r2SCAN gives an O atom (bonded to 1 In, 1 Ga and 1 Zn; 3.02 Å from the defect) at an O vacancy holding one H (charge -1; as H on metal; the missing O was bonded to 1 Ga and 2 Zn; nearest metals Zn at 1.6 Å, Ga at 1.7 Å, Zn at 2.1 Å, Zn at 2.8 Å and Zn at 3.7 Å) in low-density amorphous InGaZnO4 (5.24 g/cm³) (remark: not checked against measurements; a learned potential made the glass; it may ionize in a larger cell; metals trap two of the electrons, and in HSE06 such forms are almost never as stable as charge +1; without the cell's charged background, about 0.2 eV higher per unit of positive charge; with the core hole its sign may differ) an initial-state contribution to the O 1s binding energy shift from the average over O atoms in the defect-free film of -0.31 eV and an O 1s binding energy shift in the initial-state approximation, relative to the same atom without the defect of -0.08 eV. r2SCAN predicts that an O atom (bonded to 3 Ga; 2.93 Å from the defect) at interstitial H (charge +1; as a hydroxyl; nearest metals Ga at 2.4 Å, Ga at 2.5 Å, Ga at 2.7 Å, Ga at 3.1 Å and Ga at 3.3 Å) in a-Ga2O3 (remark: not checked against measurements; a learned potential made the glass; includes a lasting rearrangement of the glass; without the cell's charged background, about 0.2 eV higher per unit of positive charge; with the core hole its sign may differ) has an initial-state contribution to the O 1s binding energy shift from the average over O atoms in the defect-free film of 0.37 eV and an O 1s binding energy shift in the initial-state approximation, relative to the same atom without the defect of 0.01 eV. r2SCAN predicts that an O atom (bonded to 1 Ga and 2 Zn; to 1 Ga and 3 Zn without the defect; 3.91 Å from the defect) at an O vacancy (charge +2; the missing O was bonded to 4 Zn; nearest metals Zn at 2.3 Å, Zn at 2.7 Å, Zn at 2.8 Å, Zn at 3.4 Å and Zn at 3.7 Å) in a-GaZnO (Ga:Zn = 1:5) (remark: not checked against measurements; a learned potential made the glass; without the cell's charged background, about 0.2 eV higher per unit of positive charge; with the core hole its sign may differ) has an initial-state contribution to the O 1s binding energy shift from the average over O atoms in the defect-free film of -0.53 eV and an O 1s binding energy shift in the initial-state approximation, relative to the same atom without the defect of -0.91 eV. r2SCAN predicts that an O atom (bonded to 1 Ga and 2 Zn; 3.08 Å from the defect) at an O vacancy holding one H (charge +1; as H on metal; the missing O was bonded to 4 Zn; nearest metals Zn at 1.8 Å, Zn at 2.0 Å, Zn at 2.5 Å, Zn at 3.0 Å and Ga at 3.0 Å) in a-GaZnO (Ga:Zn = 1:2) (remark: not checked against measurements; a learned potential made the glass; without the cell's charged background, about 0.2 eV higher per unit of positive charge; with the core hole its sign may differ) has an initial-state contribution to the O 1s binding energy shift from the average over O atoms in the defect-free film of -0.12 eV and an O 1s binding energy shift in the initial-state approximation, relative to the same atom without the defect of -0.15 eV. r2SCAN predicts that an O atom (bonded to 1 In and 2 Ga; 2.51 Å from the defect) at an O vacancy holding one H (charge +1; as H on metal; the missing O was bonded to 1 In, 1 Ga and 1 Zn; nearest metals Ga at 1.8 Å, In at 2.1 Å, Zn at 2.5 Å, Ga at 2.8 Å and Zn at 3.4 Å) in amorphous In-Ga-Zn oxide (In:Ga:Zn = 1:2:1) (remark: not checked against measurements; a learned potential made the glass; without the cell's charged background, about 0.2 eV higher per unit of positive charge; with the core hole its sign may differ) has an initial-state contribution to the O 1s binding energy shift from the average over O atoms in the defect-free film of 0.03 eV and an O 1s binding energy shift in the initial-state approximation, relative to the same atom without the defect of 0.13 eV. r2SCAN predicts that an O atom (bonded to 2 In and 2 Ga; 3.51 Å from the defect) at an O vacancy holding one H (charge +1; as H on metal; the missing O was bonded to 3 Ga; nearest metals Ga at 1.9 Å, Ga at 2.1 Å, Ga at 2.3 Å, In at 3.0 Å and Ga at 3.4 Å) in a-InGaO (In:Ga = 1:5) (remark: not checked against measurements; a learned potential made the glass; without the cell's charged background, about 0.2 eV higher per unit of positive charge; with the core hole its sign may differ) has an initial-state contribution to the O 1s binding energy shift from the average over O atoms in the defect-free film of 0.10 eV and an O 1s binding energy shift in the initial-state approximation, relative to the same atom without the defect of 0.01 eV. r2SCAN gives an O atom (bonded to 2 In and 1 Ga; 3.56 Å from the defect) at an O vacancy holding one H (charge -1; as H on metal; the missing O was bonded to 1 In and 2 Ga; nearest metals Ga at 1.9 Å, Ga at 2.0 Å, In at 2.2 Å, In at 3.1 Å and Ga at 3.2 Å) in a-InGaO (In:Ga = 1:1) (remark: not checked against measurements; a learned potential made the glass; it may ionize in a larger cell; metals trap two of the electrons, and in HSE06 such forms are almost never as stable as charge +1; without the cell's charged background, about 0.2 eV higher per unit of positive charge; with the core hole its sign may differ) an initial-state contribution to the O 1s binding energy shift from the average over O atoms in the defect-free film of -0.04 eV and an O 1s binding energy shift in the initial-state approximation, relative to the same atom without the defect of 0.07 eV. r2SCAN gives an O atom (neighbours Ga at 1.85 Å (which has 4 O), Zn at 1.89 Å (4 O), Zn at 1.94 Å (4 O)) in In-Ga-Zn oxide (amorphous, 1:3:6 metal atomic ratio) (defect-free quenched configuration #3) (remark: not checked against measurements; a learned potential made the glass) an initial-state contribution to the O 1s binding energy shift from the average over O atoms in the defect-free film of -0.25 eV. r2SCAN gives an O atom (bonded to 2 In and 1 Ga; 1.62 Å from the defect) at interstitial H (charge -1; as a hydroxyl; nearest metals In at 2.4 Å, In at 2.5 Å, In at 2.6 Å, Ga at 2.9 Å and In at 2.9 Å) in amorphous In-Ga oxide (In:Ga = 3:1) (remark: not checked against measurements; a learned potential made the glass; it may ionize in a larger cell; metals trap two of the electrons, and in HSE06 such forms are almost never as stable as charge +1; without the cell's charged background, about 0.2 eV higher per unit of positive charge; with the core hole its sign may differ) an initial-state contribution to the O 1s binding energy shift from the average over O atoms in the defect-free film of 0.16 eV and an O 1s binding energy shift in the initial-state approximation, relative to the same atom without the defect of 0.21 eV. r2SCAN gives an O atom (bonded to 2 In and 2 Zn; 2.89 Å from the defect) at an O vacancy holding one H (charge +1; as H on metal; the missing O was bonded to 3 In and 1 Ga; nearest metals In at 2.2 Å, In at 2.3 Å, Zn at 2.8 Å, In at 2.8 Å and Ga at 3.3 Å) in amorphous In-Ga-Zn oxide (In:Ga:Zn = 4:1:1) (remark: not checked against measurements; a learned potential made the glass; without the cell's charged background, about 0.2 eV higher per unit of positive charge; with the core hole its sign may differ) an initial-state contribution to the O 1s binding energy shift from the average over O atoms in the defect-free film of 0.16 eV and an O 1s binding energy shift in the initial-state approximation, relative to the same atom without the defect of 0.19 eV. r2SCAN gives an O atom (bonded to 1 Ga and 3 Zn; 3.03 Å from the defect) at an O vacancy holding two H (charge 0; as two H on metals; the missing O was bonded to 2 Ga and 2 Zn; nearest metals Ga at 1.9 Å, Zn at 2.3 Å, Zn at 2.7 Å, Zn at 3.0 Å and Ga at 3.0 Å) in a-GaZnO (Ga:Zn = 1:1) (remark: not checked against measurements; a learned potential made the glass; with the core hole its sign may differ) an initial-state contribution to the O 1s binding energy shift from the average over O atoms in the defect-free film of 0.52 eV and an O 1s binding energy shift in the initial-state approximation, relative to the same atom without the defect of 0.05 eV. r2SCAN gives an O atom (bonded to 1 Ga and 2 Zn; 2.44 Å from the defect) at interstitial H (charge -1; as H on metal; nearest metals Zn at 1.7 Å, Zn at 1.8 Å, Zn at 1.9 Å, In at 3.3 Å and In at 3.3 Å) in amorphous In-Ga-Zn oxide (In:Ga:Zn = 5:1:3) (remark: not checked against measurements; a learned potential made the glass; usually not the lowest form at this charge; without the cell's charged background, about 0.2 eV higher per unit of positive charge; with the core hole its sign may differ) an initial-state contribution to the O 1s binding energy shift from the average over O atoms in the defect-free film of -0.62 eV and an O 1s binding energy shift in the initial-state approximation, relative to the same atom without the defect of -0.61 eV. r2SCAN gives an O atom (neighbours Zn at 2.02 Å (which has 4 O), In at 2.15 Å (5 O), In at 2.17 Å (5 O), In at 2.22 Å (6 O); H at 2.26 Å; 2.26 Å from the defect) at interstitial H (charge -1; as H on metal; nearest metals In at 1.7 Å, In at 2.2 Å, Zn at 2.3 Å, Zn at 3.4 Å and In at 3.5 Å) in In-Ga-Zn oxide (amorphous, 10:1:1 metal atomic ratio) (remark: not checked against measurements; a learned potential made the glass; usually not the lowest form at this charge; includes a lasting rearrangement of the glass; without the cell's charged background, about 0.2 eV higher per unit of positive charge; with the core hole its sign may differ) an initial-state contribution to the O 1s binding energy shift from the average over O atoms in the defect-free film of 0.55 eV and an O 1s binding energy shift in the initial-state approximation, relative to the same atom without the defect of 0.41 eV. r2SCAN gives an O atom (bonded to 1 In, 2 Ga and 1 Zn; 3.78 Å from the defect) at an O vacancy holding two H (charge 0; as two H on metals; the missing O was bonded to 2 In and 1 Zn; nearest metals In at 2.0 Å, Zn at 2.3 Å, In at 2.4 Å, Ga at 2.8 Å and Ga at 3.4 Å) in In-Ga-Zn oxide (amorphous, 3:2:1 metal atomic ratio) (remark: not checked against measurements; a learned potential made the glass; with the core hole its sign may differ) an initial-state contribution to the O 1s binding energy shift from the average over O atoms in the defect-free film of 0.65 eV and an O 1s binding energy shift in the initial-state approximation, relative to the same atom without the defect of 0.12 eV. r2SCAN predicts that an O atom (bonded to 3 In and 1 Ga; 3.36 Å from the defect) at an O vacancy holding two H (charge 0; as two H on metals; the missing O was bonded to 1 In, 1 Ga and 2 Zn; nearest metals Zn at 1.9 Å, Ga at 1.9 Å, Zn at 2.2 Å, In at 2.8 Å and Ga at 3.4 Å) in In-Ga-Zn oxide (amorphous, 3:1:2 metal atomic ratio) (remark: not checked against measurements; a learned potential made the glass; with the core hole its sign may differ) has an initial-state contribution to the O 1s binding energy shift from the average over O atoms in the defect-free film of -0.07 eV and an O 1s binding energy shift in the initial-state approximation, relative to the same atom without the defect of 0.08 eV. r2SCAN predicts that an O atom (bonded to 2 In, 1 Ga and 1 Zn; 3.68 Å from the defect) at interstitial H (charge +1; as a hydroxyl; nearest metals Ga at 2.3 Å, Ga at 2.5 Å, Zn at 2.7 Å, Ga at 3.3 Å and In at 3.3 Å) in In-Ga-Zn oxide (amorphous, 2:1:2 metal atomic ratio) (remark: not checked against measurements; a learned potential made the glass; includes a lasting rearrangement of the glass; without the cell's charged background, about 0.2 eV higher per unit of positive charge; with the core hole its sign may differ) has an initial-state contribution to the O 1s binding energy shift from the average over O atoms in the defect-free film of 0.12 eV and an O 1s binding energy shift in the initial-state approximation, relative to the same atom without the defect of 0.00 eV. r2SCAN gives an O atom (bonded to 3 Ga; 2.70 Å from the defect) at an O vacancy holding one H (charge +1; as H on metal; the missing O was bonded to 3 Ga; nearest metals Ga at 1.8 Å, Ga at 2.0 Å, Ga at 2.0 Å, Zn at 3.2 Å and Ga at 3.4 Å) in amorphous Ga-Zn oxide (Ga:Zn = 5:1) (remark: not checked against measurements; a learned potential made the glass; includes a lasting rearrangement of the glass; without the cell's charged background, about 0.2 eV higher per unit of positive charge; with the core hole its sign may differ) an initial-state contribution to the O 1s binding energy shift from the average over O atoms in the defect-free film of 0.13 eV and an O 1s binding energy shift in the initial-state approximation, relative to the same atom without the defect of 0.09 eV. r2SCAN gives an O atom (bonded to 2 In and 2 Ga; 2.79 Å from the defect) at interstitial H (charge -1; as H on metal; nearest metals In at 1.8 Å, In at 2.0 Å, Ga at 2.8 Å, In at 3.0 Å and In at 3.6 Å) in a-InGaO (In:Ga = 1:2) (remark: not checked against measurements; a learned potential made the glass; usually not the lowest form at this charge; includes a lasting rearrangement of the glass; without the cell's charged background, about 0.2 eV higher per unit of positive charge; with the core hole its sign may differ) an initial-state contribution to the O 1s binding energy shift from the average over O atoms in the defect-free film of -0.19 eV and an O 1s binding energy shift in the initial-state approximation, relative to the same atom without the defect of 0.26 eV. r2SCAN predicts that an O atom (bonded to 1 In, 1 Ga and 2 Zn; 2.83 Å from the defect) at an O vacancy (charge 0; the missing O was bonded to 1 In, 2 Ga and 1 Zn; nearest metals Ga at 1.5 Å, In at 1.9 Å, Zn at 2.0 Å, Ga at 2.4 Å and In at 3.2 Å) in In-Ga-Zn oxide (amorphous, 2:1:3 metal atomic ratio) (remark: not checked against measurements; a learned potential made the glass; with the core hole its sign may differ) has an initial-state contribution to the O 1s binding energy shift from the average over O atoms in the defect-free film of 0.20 eV and an O 1s binding energy shift in the initial-state approximation, relative to the same atom without the defect of -0.10 eV. r2SCAN predicts that an O atom (bonded to 1 In and 2 Ga; to 2 In and 1 Ga without the defect; 3.07 Å from the defect) at interstitial H (charge -1; as a hydroxyl; nearest metals Ga at 2.5 Å, In at 2.7 Å, Ga at 3.2 Å, In at 3.2 Å and Ga at 3.5 Å) in In-Ga-Zn oxide (amorphous, 2:2:1 metal atomic ratio) (remark: not checked against measurements; a learned potential made the glass; it may ionize in a larger cell; metals trap two of the electrons, and in HSE06 such forms are almost never as stable as charge +1; includes a lasting rearrangement of the glass; without the cell's charged background, about 0.2 eV higher per unit of positive charge; with the core hole its sign may differ) has an initial-state contribution to the O 1s binding energy shift from the average over O atoms in the defect-free film of 0.05 eV and an O 1s binding energy shift in the initial-state approximation, relative to the same atom without the defect of 0.46 eV. r2SCAN gives an O atom (bonded to 2 In and 1 Ga; 3.38 Å from the defect) at interstitial H (charge -1; as H on metal; nearest metals In at 1.9 Å, In at 1.9 Å, In at 2.9 Å, Zn at 3.3 Å and Ga at 3.4 Å) in amorphous In-Ga-Zn oxide (In:Ga:Zn = 2:1:1) (remark: not checked against measurements; a learned potential made the glass; usually not the lowest form at this charge; without the cell's charged background, about 0.2 eV higher per unit of positive charge; with the core hole its sign may differ) an initial-state contribution to the O 1s binding energy shift from the average over O atoms in the defect-free film of -0.51 eV and an O 1s binding energy shift in the initial-state approximation, relative to the same atom without the defect of -0.40 eV. r2SCAN gives an O atom (bonded to 1 Ga and 3 Zn; 2.68 Å from the defect) at an O vacancy holding two H (charge 0; as two H on metals; the missing O was bonded to 2 Ga and 1 Zn; nearest metals Zn at 1.9 Å, Ga at 1.9 Å, Ga at 2.1 Å, Ga at 3.0 Å and Ga at 3.1 Å) in In-Ga-Zn oxide (amorphous, 1:1:4 metal atomic ratio) (remark: not checked against measurements; a learned potential made the glass; includes a lasting rearrangement of the glass; with the core hole its sign may differ) an initial-state contribution to the O 1s binding energy shift from the average over O atoms in the defect-free film of 0.20 eV and an O 1s binding energy shift in the initial-state approximation, relative to the same atom without the defect of -0.09 eV. r2SCAN predicts that an O atom (bonded to 2 In, 1 Ga and 1 Zn; 3.98 Å from the defect) at interstitial H (charge -1; as a hydroxyl; nearest metals Ga at 2.3 Å, Ga at 2.4 Å, Ga at 2.5 Å, In at 2.5 Å and In at 2.8 Å) in In-Ga-Zn oxide (amorphous, 2:3:1 metal atomic ratio) (remark: not checked against measurements; a learned potential made the glass; it may ionize in a larger cell; metals trap two of the electrons, and in HSE06 such forms are almost never as stable as charge +1; without the cell's charged background, about 0.2 eV higher per unit of positive charge; with the core hole its sign may differ) has an initial-state contribution to the O 1s binding energy shift from the average over O atoms in the defect-free film of 0.50 eV and an O 1s binding energy shift in the initial-state approximation, relative to the same atom without the defect of -0.05 eV. r2SCAN gives an O atom (bonded to 1 In and 2 Ga; 3.79 Å from the defect) at an O vacancy holding one H (charge -1; as H on metal; the missing O was bonded to 2 In and 1 Zn; nearest metals In at 1.7 Å, In at 2.1 Å, Zn at 2.1 Å, In at 3.4 Å and In at 3.5 Å) in In-Ga-Zn oxide (amorphous, 4:2:3 metal atomic ratio) (remark: not checked against measurements; a learned potential made the glass; metals trap two of the electrons, and in HSE06 such forms are almost never as stable as charge +1; without the cell's charged background, about 0.2 eV higher per unit of positive charge; with the core hole its sign may differ) an initial-state contribution to the O 1s binding energy shift from the average over O atoms in the defect-free film of 0.45 eV and an O 1s binding energy shift in the initial-state approximation, relative to the same atom without the defect of -0.35 eV. r2SCAN gives an O atom (bonded to 1 In, 1 Ga and 2 Zn; 2.89 Å from the defect) at interstitial H (charge +1; as a hydroxyl; nearest metals Zn at 2.4 Å, Zn at 2.6 Å, In at 2.7 Å, In at 2.9 Å and Zn at 3.0 Å) in In-Ga-Zn oxide (amorphous, 5:1:6 metal atomic ratio) (remark: not checked against measurements; a learned potential made the glass; without the cell's charged background, about 0.2 eV higher per unit of positive charge; with the core hole its sign may differ) an initial-state contribution to the O 1s binding energy shift from the average over O atoms in the defect-free film of 0.29 eV and an O 1s binding energy shift in the initial-state approximation, relative to the same atom without the defect of 0.15 eV. r2SCAN gives an O atom (bonded to 1 In, 1 Ga and 2 Zn; 3.90 Å from the defect) at an O vacancy holding one H (charge -1; as H on metal; the missing O was bonded to 1 Ga and 2 Zn; nearest metals Zn at 1.6 Å, Zn at 1.9 Å, Ga at 2.0 Å, Zn at 2.9 Å and Ga at 3.3 Å) in amorphous In-Ga-Zn oxide (In:Ga:Zn = 1:1:2) (remark: not checked against measurements; a learned potential made the glass; it may ionize in a larger cell; metals trap two of the electrons, and in HSE06 such forms are almost never as stable as charge +1; without the cell's charged background, about 0.2 eV higher per unit of positive charge; with the core hole its sign may differ) an initial-state contribution to the O 1s binding energy shift from the average over O atoms in the defect-free film of 0.01 eV and an O 1s binding energy shift in the initial-state approximation, relative to the same atom without the defect of 0.12 eV.